DFT results

At the DFT (PBEsol) level, Ru3Pd3Al2Ga4 (C2/m) shows a D(E) averaged from about 0.4 eV below to about 0.4 eV above E_F of 0.258 states/eV per atom and a mixing energy relative to RuPdGa2 and RuPdAl2 in the P4/mmm structure of 1.280 meV per atom. According to AM05, Ga2AlN2As (Pm) has a D(E) averaged from about 0.4 eV below to about 0.4 eV above E_F of 0.081 states/eV per atom. At the DFT-LDA level, Cl substituting for Te (site 1 of 3) in Y3GeTe2 (C2/m) (1 in 12) shows a D(E) averaged from about 0.4 eV below to about 0.4 eV above E_F of 0.360 states/eV per atom. According to HISS, the neutral point defect Rh_Al (next to 10 Al and 1 Ru) in RuRhAl12 (Amm2, no. 38) (28-atom cell) has a D(E) averaged from about 0.4 eV below to about 0.4 eV above E_F of 0.214 states/eV per atom. According to HSE06 hybrid DFT, the neutral point defect Te_As in La2AsTe (P4/mmm, no. 123) (32-atom cell) (remark: doubtful) has a D(E) averaged from about 0.4 eV below to about 0.4 eV above E_F of 0.413 states/eV per atom. According to DFT (PBEsol), Rh3Ni2CuAl6 (C2/m) has a D(E) averaged from about 0.4 eV below to about 0.4 eV above E_F of 0.451 states/eV per atom. At the r2SCAN+rVV10 level, the point defect Pt_Co in Co2ZrSi2 (I4/mmm, no. 139) (1 in 10) shows a D(E) averaged from about 0.4 eV below to about 0.4 eV above E_F of 0.488 states/eV per atom. At the optB88-vdW level, the neutral point defect Zn_i in LaZnHfAs3 (P2_1/m, no. 11) (24-atom cell) shows a D(E) averaged from about 0.4 eV below to about 0.4 eV above E_F of 0.229 states/eV per atom. According to DFT (PBEsol), the neutral point defect N_i in Sr3LaFe4O12 (Im-3m, no. 229) (40-atom cell) has a D(E) averaged from about 0.4 eV below to about 0.4 eV above E_F of 0.344 states/eV per atom, a degree of spin polarisation around E_F of -39.34 % and a largest local spin magnetic moment μ_spin of 2.746 μ_B. At the GAM level, a neutral Pd vacancy (site 1 of 5) in MgPd14In (P4/mmm) (32-atom cell) shows a D(E) averaged from about 0.4 eV below to about 0.4 eV above E_F of 1.132 states/eV per atom. At the HISS level, the point defect Ag_Cu in IrCuIn4 (Fmmm, no. 69) (1 in 4) shows a D(E) averaged from about 0.4 eV below to about 0.4 eV above E_F of 0.395 states/eV per atom. At the r2SCAN+rVV10 level, a neutral O interstitial in TaNb15 (Cmmm) (32-atom cell) shows a D(E) averaged from about 0.4 eV below to about 0.4 eV above E_F of 1.143 states/eV per atom. According to r2SCAN meta-GGA, the point defect Li_Mg (next to 1 Cu, 9 Mg and 2 Y) in Mg11YCu (C2/m, no. 12) (4.55% Li) has a D(E) averaged from about 0.4 eV below to about 0.4 eV above E_F of 0.423 states/eV per atom. According to DFT (PBEsol), the point defect Ta_Sc in ScPtGa (Pnma, no. 62) (1 in 8) has a D(E) averaged from about 0.4 eV below to about 0.4 eV above E_F of 0.501 states/eV per atom. According to PBEsol+SOC, the point defect Cu_Ni (next to 1 Pd and 6 Te) in CoPdNi2Te6 (R3, no. 146) (1 in 6) has a D(E) averaged from about 0.4 eV below to about 0.4 eV above E_F of 0.606 states/eV per atom. According to r2SCAN+SOC, AuInSn (P6_3mc, no. 186) has a D(E) averaged from about 0.4 eV below to about 0.4 eV above E_F of 0.393 states/eV per atom.